Crystal & Space group & Functional & Remark & E$_{mix}$ (ref. HfSnO$_{4}$ and HfSnS$_{4}$, both P$\bar{4}$21m) [meV atom⁻¹] \\
\hline
HfSnSO3 & Cm & SevenNet-l3i5 (machine-learned potential) & doubtful: the cell and its end members may not have kept one structure & 115.1 \\